Computed values

* Ba2ZrPbO6 [Fm-3m]: DFT-LDA (remark: doubtful: the cell and its end members may not have kept one structure) enthalpy of mixing ΔH_mix from the Pm-3m end members BaZrO₃ and BaPbO₃ -22.17 meV/atom